First-principles data

formula & space group & theory & result \\
\hline
AgMnCr$_4$Se$_8$ & F$\bar{4}$3m, no. 216 & r2SCAN & site moments (Ag) -0.09 μB; site moments (Mn) 4.16 μB; site moments (Cr) 2.97 μB \\
MnCoRhGe & F$\bar{4}$3m, no. 216 & r2SCAN & site moments (Mn) 3.53 μB; site moments (Co) 1.38 μB; site moments (Rh) 0.30 μB; site moments (Ge) -0.05 μB \\
Mn$_3$Sn$_2$V(PO$_4$)$_6$ & R3, no. 146 & r²SCAN+U & site moments (V) 0.80 μB \\
quadruple perovskite CaCu$_3$Fe$_4$O$_{12}$ & Im$\bar{3}$, no. 204 & r²SCAN+U & site moments (Cu) 0.09 μB \\
RbCaNpBr$_6$ & P$\bar{3}$1c, no. 163 & r²SCAN+U & site moments (Np) 3.78 μB \\
V$_3$Mo(PO$_4$)$_6$ & P1, no. 1 & r²SCAN+U & site moments (Mo) 1.08 μB \\
NbCo$_4$Ga$_3$ & R$\bar{3}$m, no. 166 & r2SCAN & site moments (Nb) -0.11 μB \\
Y$_2$Cu$_2$Sn & Immm, no. 71 & r2SCAN & site moments (Y) 0.14 μB \\
BaMnNpO$_5$ & C2/c, no. 15 & r²SCAN+U & site moments (Mn) 3.96 μB; site moments (Np) 1.18 μB \\
SrRuOsO$_6$ & P312, no. 149 & r2SCAN & site moments (Ru) 1.31 μB; site moments (Os) -1.12 μB \\
SrPuBr$_4$ & R$\bar{3}$m, no. 166 & r²SCAN+rVV10 & site moments (Pu) 5.63 μB \\
LaMgSn & Pnma, no. 62 & r2SCAN & site moments (La) 0.29 μB; site moments (Mg) 0.04 μB; site moments (Sn) -0.04 μB \\
MnFeGe & Pnma, no. 62 & r2SCAN & site moments (Mn) 3.11 μB; site moments (Fe) 2.51 μB; site moments (Ge) -0.15 μB \\
MoPd3 & I4/mmm & r2SCAN & site moments (Mo) 0.50 μB \\
EuRu$_2$P$_2$ & I4/mmm, no. 139 & r2SCAN & site moments (Eu) 6.80 μB \\
C$_{16}$H$_{32}$CuN$_{14}$O$_6$ & P$\bar{1}$, no. 2 & r²SCAN+rVV10 & site moments (Cu) 0.63 μB \\
TaFePd$_{14}$ & P4/mmm, no. 123 & r2SCAN & site moments (Ta) -0.08 μB; site moments (Fe) 3.58 μB \\
TiV$_2$Ru & F$\bar{4}$3m, no. 216 & r2SCAN & site moments (Ti) 0.12 μB; site moments (Ru) 0.19 μB \\
Na2CuHgF8 & P-1 & r2SCAN & site moments (Hg) 0.33 μB \\
RbScTiBr$_6$ & C2/c, no. 15 & r²SCAN+U+rVV10 & site moments (Ti) 1.62 μB \\
VCr$_3$Pt$_{12}$ & P4/mmm, no. 123 & r2SCAN & site moments (V) 1.42 μB \\
YCo$_4$Sb$_2$ & P4$_2$/mnm, no. 136 & r2SCAN & site moments (Co) 1.69 μB \\
MnFe$_5$Ni$_6$ & Cmmm, no. 65 & r2SCAN & site moments (Mn) 3.52 μB \\
CuMnGaO$_4$ & P4$_1$22, no. 91 & r²SCAN+U & site moments (Cu) -0.35 μB; site moments (Mn) 3.13 μB \\
CsCaUBr$_6$ & P$\bar{3}$1c, no. 163 & r²SCAN+U & site moments (U) 2.79 μB \\
V2PdPt5 & Pbam & r2SCAN & site moments (V) 1.65 μB; site moments (Pd) -0.10 μB \\
Ce$_2$Co$_4$GeP$_3$ & P$\bar{4}$m2, no. 115 & r2SCAN & site moments (Ce) -0.35 μB \\
BaNiPu$_2$N$_4$ & Cmcm, no. 63 & r2SCAN & site moments (Ni) -0.99 μB; site moments (Pu) 3.49 μB \\
Sc2FeRuRh4B2 & P4/mbm & r2SCAN & site moments (Sc) -0.07 μB; site moments (Fe) 3.44 μB; site moments (Ru) 0.04 μB; site moments (Rh) 0.31 μB \\
LaEuGe2O7 & C2 & r2SCAN & site moments (Eu) 5.93 μB \\
SrCu(CO$_3$)$_2$ & P$\bar{1}$, no. 2 & r2SCAN & site moments (Cu) 0.70 μB \\
Mn$_4$Se$_5$S & C2/m, no. 12 & r2SCAN & site moments (S) 0.03 μB \\